Simulation summary

Task: estimate the r2SCAN+rVV10 result for the reaction GeH4(g) → GeH3* + H* (dissociative adsorption; GeH3 goes to the Al atom and H to the N atom) at two top atoms that face each other across a trough (bare Al and bare N) on AlN(10$\bar{1}$0) clean surface (1.23 nm² cell).
Answer: Ge-Al distance at the transition state (a bond that the reaction forms) 3.16 Å, H-N distance at the transition state (a bond that the reaction forms) 1.62 Å, Ge-H distance at the transition state (a bond that the reaction breaks) 1.71 Å and lower bound on the transition state's imaginary frequency 766 cm-1